First-principles data

Compound  System  Functional  Remark  Bader atomic charge q(Ti) in the electronic ground state [e]  Bader charge on Ti in the core-hole state, including the charge of the hole [e]
pristine anatase TiO2(101)  surface Ti atom (bonded to 5 O, and to I of the adsorbate; 0.6 Å below the adsorbate-free surface's top heavy atom) beside reacted SiH2I2 (split into H2ISi (on O and Ti) and I (on Ti)), coverage 0.86 per nm²  r²SCAN on r²SCAN+rVV10 geometries  other products may be lower  2.23  1.97